Computed values

According to r2SCAN molecular dynamics, one impact of a neutral 4 eV Xe atom on bare Pt(111) surface (projectile launched 45° from the normal, aimed to miss one top-layer platinum atom by 0.94 Å and another by 1.90 Å, 0 K substrate) (remark: one trajectory, not a mean) has a d_max(Xe) below the top atom of the target (negative above it) of -2.08 angstrom and a closest approach d_min of the incident particle to any Pt atom of 2.37 angstrom.